Relaxed structures from a DFT study of B on Si's site next to Ti on Si's site in Si3N4 (P63/m)

They can include metastable forms, forms that only their symmetry keeps from distorting, and reference structures, such as a clean host or a free molecule. Many lattices were held, and may come from another functional. Learned potentials proposed many of the starting structures, and made any amorphous part.

A supercell with the defect (1 B, 96 N, 70 Si and 1 Ti atoms, net moment 1 μB), relaxed in HSE06:
168
Lattice="0 -13.173 0 11.4082 -6.5865 0 -3.8027 6.5865 11.6245" pbc="T T T"
N 8.621 -15.335 0.73
Si 5.436 -14.577 0.729
Si 10.029 -14.318 0.734
B 2.344 -14.244 0.723
N 5.308 -12.881 0.73
N 1.372 -11.173 0.721
N 8.958 -11.206 0.734
Si -0.212 -10.492 0.72
Si 7.387 -10.476 0.733
N -0.005 -8.775 0.727
N 4.818 -8.759 0.722
N 7.613 -8.764 0.722
Si 1.59 -8.109 0.724
Si 9.208 -8.092 0.722
Si 6.222 -7.734 0.718
N 1.391 -6.38 0.725
N 8.999 -6.37 0.72
N 5.196 -4.608 0.719
Ti 3.452 -3.856 0.721
N 1.159 -2.183 0.723
N 3.733 -1.915 0.725
N 2.347 -13.42 2.065
Si 2.206 -11.697 2.142
Si 0.255 -2.659 2.144
N 10.382 -17.581 2.166
Si 7.815 -15.839 2.179
N 6.225 -15.123 2.167
N 10.004 -13.371 2.192
Si 5.193 -11.978 2.191
Si 9.801 -11.643 2.187
N 3.791 -10.978 2.178
N 6.585 -10.953 2.198
Si 4.007 -9.261 2.178
N 2.426 -8.545 2.183
N 10.063 -8.538 2.161
N 6.189 -6.788 2.176
Si 1.312 -5.467 2.209
Si 8.979 -5.423 2.171
Si 6.012 -5.063 2.18
N -0.021 -4.378 2.167
N 7.6 -4.378 2.185
N 2.708 -4.465 2.308
N 3.802 -2.209 3.532
Si 2.406 -1.152 3.541
N 8.616 -15.336 3.634
Si 5.395 -14.682 3.623
Si 10.032 -14.33 3.647
N 5.216 -12.96 3.627
N 1.377 -11.229 3.605
N 8.976 -11.205 3.647
Si -0.206 -10.518 3.613
Si 7.4 -10.48 3.647
N -0.006 -8.801 3.638
N 4.821 -8.76 3.634
N 7.618 -8.768 3.631
Si 1.582 -8.126 3.641
Si 9.215 -8.1 3.616
Si 6.227 -7.739 3.631
N 9.013 -6.376 3.619
N 5.177 -4.618 3.643
N 1.024 -2.188 3.622
N 1.357 -6.411 3.661
Si 3.585 -3.933 3.675
N 2.41 -0.223 5.03
Si 5.188 -12.016 5.086
Si 2.22 -11.669 5.054
N 3.806 -10.98 5.079
N 6.589 -10.993 5.093
Si 4.015 -9.264 5.087
N 2.425 -8.566 5.094
N -1.406 -6.801 5.109
N 6.197 -6.794 5.088
Si 1.373 -5.441 5.1
Si 8.985 -5.434 5.073
Si -1.591 -5.074 5.098
Si 6.018 -5.069 5.094
N -0.001 -4.395 5.087
N 2.784 -4.423 5.122
N 7.607 -4.388 5.087
Si 0.215 -2.679 5.07
Si 7.815 -2.671 5.088
N -1.369 -1.97 5.073
N 6.223 -1.971 5.077
N -1.017 2.168 5.064
N 8.62 -15.347 6.544
N 5.214 -12.969 6.536
N 1.382 -11.218 6.509
Si -0.203 -10.512 6.507
Si 7.4 -10.505 6.548
N 4.816 -8.759 6.544
N 7.607 -8.788 6.538
Si 1.591 -8.112 6.549
Si 9.198 -8.112 6.526
Si 6.225 -7.745 6.541
N 9.009 -6.388 6.521
N 5.183 -4.618 6.548
N 1.02 -2.176 6.524
N 3.807 -2.201 6.508
Si 5.397 -1.52 6.537
Si 2.424 -1.159 6.499
N 8.983 -11.219 6.555
N 0.002 -8.793 6.565
Si -1.38 -7.747 6.571
N 1.41 -6.388 6.554
Si 3.597 -3.917 6.557
N -1.017 2.16 7.945
Si 5.184 -12.019 7.99
N 3.803 -10.977 7.985
N 6.588 -11.004 7.995
Si 4.011 -9.261 7.998
N 2.418 -8.563 8.008
N -1.393 -6.809 8.04
N 6.195 -6.796 7.995
Si 1.383 -5.43 8
Si -1.585 -5.082 8.011
Si 6.016 -5.07 8
N 0.003 -4.393 7.991
N 2.784 -4.405 8.004
N 7.606 -4.394 7.995
Si 0.214 -2.676 7.981
Si 7.819 -2.678 8
N -1.375 -1.977 7.98
N 6.235 -1.967 7.991
N 2.399 -0.212 7.962
Si -2.43 1.144 7.973
Si 2.216 1.512 7.967
Si 7.399 -10.517 9.45
N 7.599 -8.801 9.445
Si 6.228 -7.744 9.449
N 5.174 -4.614 9.448
Si 3.598 -3.893 9.447
N 1.02 -2.173 9.435
N 3.816 -2.181 9.434
Si -2.221 -1.54 9.432
Si 2.425 -1.152 9.426
N -2.447 0.175 9.413
N 5.212 0.211 9.444
N 1.375 1.963 9.419
Si -0.216 2.651 9.391
N -2.779 4.4 9.448
N -0.001 -8.797 9.542
N 4.812 -8.751 9.451
Si 1.591 -8.097 9.461
Si -1.397 -7.739 9.529
N 1.412 -6.374 9.458
N -2.427 -4.643 9.46
Si 5.413 -1.512 9.45
N -1.095 2.121 10.759
Si 5.177 -12.01 10.894
N 3.797 -10.965 10.887
N 6.58 -10.995 10.899
Si 4.011 -9.253 10.905
N 2.421 -8.538 10.916
N 6.2 -6.784 10.901
Si 1.389 -5.391 10.894
Si -1.598 -5.11 10.924
Si 5.999 -5.056 10.906
N -0.012 -4.391 10.893
N 2.782 -4.366 10.892
N 7.585 -4.378 10.913
Si 0.205 -2.674 10.891
N -1.376 -1.958 10.89
N 6.26 -1.951 10.906
N 2.388 -0.203 10.883
Si -2.491 1.119 10.864
Si 2.209 1.522 10.884
Si -3.547 3.928 10.926
N -1.455 -6.833 11.005
